{"compound": "dangling bond of N3≡Ga• type near the GaN(1-100)/Si3N4 interface", "system": "0.6 Å into the GaN from interface 1", "method": "DFT-HSE06", "remark": "one site in one model", "net spin moment (charge state 0) [μB]": 1, "length of the Ga atom's shortest bond, to N (charge state 0) [Å]": 1.997, "intrinsic atomic orbital (IAO) charge of the Ga atom (charge state 0) [e]": 0.55, "largest Hirshfeld spin of one atom, on Ga (charge state 0) [μB]": 0.45}